Computed values

TaNbW2Mo4 (P2/m) by hybrid DFT (HSE06) (remark: doubtful) => formation energy referenced to the P2/m phases of TaNb3Mo4 and TaW3Mo4 -13.55 meV/atom